First-principles data

magnesium cadmium zinc sulfide (MgCd2ZnS4) (Pm) by SevenNet-0 (machine-learned potential) -> average volume per atom 24 Å³/atom
KHI2 (I4/mcm), +3% biaxial strain in the (001) plane by PBEsol+D3(BJ) -> average volume per atom 31 Å³/atom
BiSb3Ge2O10 (P1) by DFT (PBEsol) -> formation energy per atom -1.5 eV atom⁻¹
Hf-Mo-Ru compound Hf3MoRu2 (P4/mmm) by DFT (r2SCAN) -> unscreened plasma energy averaged over polarisation directions 5.395 eV, ħω_p,ab 5.790 eV, c-axis Drude plasma frequency 4.500 eV, direction-averaged ρλ 10.26 10⁻¹⁶ Ω m², resistivity–mean free path product in the basal plane 8.631 10⁻¹⁶ Ω m², ρλ product along [001] 16.49 10⁻¹⁶ Ω m²